DFT results

| compound | symmetry | case | expt. | method | remark | result |
|---|---|---|---|---|---|---|
| Sn$_2$Si$_3$C$_4$Ge | R3m, No. 160 | - | - | MACE-MPA-0 (machine-learned potential) | - | elastic constant C44 48.86 GPa |
| CdHgC$_2$S$_6$ | R-3, No. 148 | - | - | DFT (PBE) | doubtful: the gap is so narrow that the bands may be inverted | hole mass (harmonic mean over directions) 0.960 m_e |
| Fe$_2$Co$_5$ | I4/mmm, No. 139 | - | - | DFT-LDA | doubtful | magnetic moment 0.3 μB per atom |
| In$_3$GaSe$_3$S | P3m1, No. 156 | - | - | DFT-LDA | - | volume 26 Å³ per atom |
| antifluorite Na$_2$S | Fm-3m, No. 225 | +0.5% isotropic strain within the (001) plane | unstrained Na2S (Fm-3m): static permittivity = 5 | DFT (PBE) | - | static dielectric constant 7 |
| AuO$_2$ | P4$_2$/mnm, No. 136 | - | - | WC | doubtful: it includes the strain energy of another functional's geometry | energy relative to the Fd-3m structure -158.5 meV/atom |
| Al$_5$PAs$_2$Sb$_2$ | Cm, No. 8 | uniaxial [001] strain of +2.4%, laterally clamped | - | DFT (PBE) | - | mean distance to the nearest neighbour 2.509 Å; shortest distance from Sb to its first shell of neighbours 2.655 Å; longest distance from Sb to its first shell of neighbours 2.723 Å |
| TiTaWN$_3$ | Pm, No. 6 | 4.5 GPa | - | rev-vdW-DF2 | - | calculated band gap 0.0 eV |
| HfSn2S3Se3 | Cm | - | - | optB88-vdW | - | formation energy -0.7 eV per atom |
| CuPt-type In$_{0.5}$Ga$_{0.5}$P | - | biaxially strained by +3% in the (0001) plane, cell otherwise fixed | - | MACE-MPA-0 (machine-learned potential) | - | energy relative to the unstrained cell 20.30 meV/atom; mean in-plane stress, positive in tension 4.279 GPa |
| In3PAsSb | Imm2 | -0.75% biaxial strain in the (100) plane | - | AM05 | - | volume 30 Å³ per atom |
| Y$_3$Sc$_2$AlN$_6$ | Cm, No. 8 | - | - | PET-MAD-S 1.6 (machine-learned potential) | - | lowest optical phonon at the zone centre (negative if imaginary) 111.8 cm⁻¹ |